First-principles data

crystal & case & functional & ΔE_ZPE of adsorption into the pre-reaction state [eV] & vibrational zero-point correction to the product energy with respect to the infinitely separated reactants [eV] \\
\hline
bare α-quartz SiO2(0001), closed by siloxane bridges & etch step (*O)4Si + HCl(g) → (*O)3SiCl + *OH (HCl breaking the Si-O back bond), 1.44 nm² cell & r2SCAN+rVV10 & 0.03 & 0.11 \\